Calculated properties

* monoclinic WRb2O4 (space group C2/m, #12): HSE calculated minimum direct energy gap 6.41 eV
* monoclinic Y5Se7 (space group C2/m, #12): GGA-PBEsol total magnetic moment per atom 0.0 μB per atom